Simulation summary

Sr₅As₂P₆ (#12), temperature: 600, bands: hse06, carriers: holes, doping: 19 by AMSET without the carriers' screening of phonons (r2SCAN's bands fitted to HSE06's, with spin-orbit coupling) => p-type Seebeck coefficient S (10¹⁹ cm⁻³, 600 K, AMSET) 452 μV/K, maximum p-type power factor at 600 K from AMSET 5.9 μW/(cm K²), p-type PF_max (AMSET, best axis, 600 K) 7.8 μW/(cm K²), thermoelectric power factor (PF) anisotropy ratio, best/worst axis, with hole doping optimized for the best axis (AMSET, T = 600 K) 1.5, dimensionless figure of merit at 600 K, optimized over hole concentration, for an assumed phonon thermal conductivity 0.29
Cu3TaTe2S2 (Cmm2) by r2SCAN => net spin moment 0.0 Bohr magnetons per atom